DFT results

With r²SCAN, we obtain for 193Ir Mössbauer spectroscopy of In2 Ir1 Y1 (space group Cmcm, orthorhombic) a δ_IS (Ir, rel. to Ir metal) of 0.28 mm/s.

With r²SCAN, we obtain for 193Ir Mössbauer spectroscopy of Co2 Ir1 Ru1 (space group I-4m2, tetragonal) a δ_IS (Ir, rel. to Ir metal) of 1.03 mm/s.

Calculations on the 193Ir Mössbauer spectrum of La6Ir2PtN (space group P21/c) with r²SCAN yield a δ_IS (Ir, rel. to Ir metal) of 2.71 mm/s.

Calculations on 193Ir Mössbauer spectroscopy of Ir1 Mg1 Pt1 Sc1 (space group F-43m, cubic) with r²SCAN yield a δ_IS (Ir, rel. to Ir metal) of 0.54 mm/s and a quadrupolar splitting for Ir of 0.00 mm/s.